Simulation summary

In experiments on Bi2Se3 (tetradymite, R-3m), the band gap is 0.27 eV (298 K). According to HSE06+D3, Bi2Se3 (C2/m) has a computed smallest direct gap of 1.071 eV.